Calculated properties

ωB97M-V//ωB97X-D3(BJ) predicts that the loss of one Ca atom from Ca(O2CH) to give O2CH in the gas phase (remark: not checked against measurements) has a BDE(0 K) of 4.61 eV.